Calculated properties

Within DFT-r2SCAN, an O vacancy in amorphous InGaZnO4 of low density (5.53 g/cm³) (168-atom sample no. 6, Fermi level at the conduction band minimum, against ½O2) (remark: a learned potential made the glass; not checked against measurements; corrected for the glass's own relaxation) is found to have a formation energy at the most stable site in charge state +2 of 2.22 eV.